PBEsol on r²SCAN geometries gives the mean line of the regular Pt atoms inside the electrode in a stack of amorphous ZrO₂ MIM capacitor with Pt(111) electrodes (remark: one small model of the interface) a σ(ΔEB) over atoms for Pt 4f (initial state) of 0.04 eV.